compound  space group  case  functional  atomic volume [Å³/atom]
Ta₃VO₁₀  #6  -  GGA-PBEsol  13
SrHfBi2Sb4  P4/mmm  +3% biaxial strain in the (001) plane  PET-MAD-S 1.6 (machine-learned potential)  29